Computed values

Task: estimate the r²SCAN result for NaCa2LaS4 (sodium calcium lanthanum sulfide) in P2/m.
Answer: electron effective mass along [101] 0.37 m0, conduction-band effective mass along b 0.39 m0 and electron effective mass along [10−1] 4.0 m0

Q: What does r2SCAN+rVV10 give for Rb2CaCdCl6 (rubidium calcium cadmium chloride) in Fm-3m?
A: The n-type DOS effective mass is 0.43 m0, the effective DOS N_c (T = 300 K) is 7.1e+18 cm⁻³, the splitting between the lowest and second-lowest conduction bands is 1.23 eV, the hole effective mass is 2.3 m0, the effective hole mass for density of states calculations is 8.8 m0 and the hole effective density of states (Nv) at room temperature is 6.6e+20 cm⁻³.

Q: What does r²SCAN give for LaY2Cu4Ga2 intermetallic in C2/m?
A: The N(E_F) is 0.73 per eV per atom.

Task: estimate the r²SCAN result for TlRa2LaCu2O7 in Pmm2.
Answer: average volume per atom 15.7 Å^3/atom

Task: estimate the r²SCAN result for Sr2ZnGe2O7 in P-42_1m.
Answer: modulus of rigidity (G) 38.4 GPa, modulus of elasticity in tension 100 GPa, Poisson's ratio σ 0.31, mass density 4.67 g cm⁻³, bulk modulus −V(∂P/∂V) 86.5 GPa and elastic anisotropy (universal index) 0.16

Q: What does r²SCAN give for ScTi3Sn2N2 (scandium titanium tin nitride) in P3m1?
A: The compression modulus is 138 GPa.

Q: What does r²SCAN give for Hf3Co2Pd intermetallic in P4/mmm?
A: The net spin moment is 0.00 μB per atom.

Task: estimate the r2SCAN shifted to the HSE06 gap result for Sr2Mg(BO3)2 in C2/m.
Answer: E_onset (direct absorption, α = 1/μm) 7.12 eV, calculated absorption onset relative to the band gap 0.60 eV, E_onset (direct absorption, α = 10/μm) 7.85 eV, direct optical absorption coefficient α at λ = 589 nm 0.00 per μm and theoretical maximum power conversion efficiency of a 0.5 μm thick solar cell from direct absorption 0.0 %

Task: estimate the r²SCAN result for K2RhO3 in P63/mcm.
Answer: EFG V_zz (O) -6.93 ×10²¹ V/m², η of the EFG at O 0.53, size of the O NMR quadrupolar coupling C_Q 4.29 MHz and highest NQR transition frequency for O 1.23 MHz

Q: What does r2SCAN+rVV10 give for ScSnTe3 in P21/m?
A: The electronic density of states N(E_F) with SO coupling is 0.40 per eV per atom.

Q: What does r²SCAN give for ThCr2Si2-type YbIr2Si2?
A: The net spin moment is 0.05 μB per atom.

Task: estimate the r2SCAN+rVV10 result for La4BiTe2Se in P2/m.
Answer: average Bader volume of La 24.7 Å^3, average Bader volume of Bi 44.5 Å^3, average Bader volume of Te 43.0 Å^3 and average Bader volume of Se 34.8 Å^3